DFT results

formula & space group & case & functional & atomic spin population (Voronoi partitioning) [electrons] \\
\hline
diamond cubic Si & Fd-3m, No. 227 & vanadium interstitial defect, charge +2, spin 3/2, about Td symmetry, nucleus: Si with 4 Si at 2.34 to 2.42 Å and 1 V at 2.48 Å, 2.48 Å from the atom with the most spin, mean of 4 alike & r²SCAN on HSE06 geometries & 0.022 \\